{"formula": "Fe2Co3Ga", "sg": "P-3m1", "xc": "mBEEF", "net magnetic moment [μB/atom]": 1.7}
{"formula": "RhFe7", "sg": "Fm-3m", "xc": "r2SCAN", "net magnetic moment [μB/atom]": 2.6}
{"formula": "Pu2SOF2", "sg": "P-4m2", "xc": "HSE06", "net magnetic moment [μB/atom]": 1.7}
{"formula": "Co5Ir", "sg": "P4/mmm", "xc": "WC", "net magnetic moment [μB/atom]": 1.3}